Computed values

## Sr<sub>2</sub>RhIr<sub>3</sub>As<sub>4</sub> (P-4m2)
DFT-r2SCAN results
net magnetization: 0.022 T
spin polarization at E<sub>F</sub>: 22 %

## K<sub>6</sub>O<sub>3</sub>Cl (P2<sub>1</sub>/m)
r2SCAN+rVV10 results
net magnetization: 0.051 T
spin polarization at E<sub>F</sub>: -100 %